{"compound": "RuCoNiSi6", "space_group": "Imm2", "method": "PET-OMat-S (machine-learned potential)", "average volume per atom [Å³/atom]": 13.8}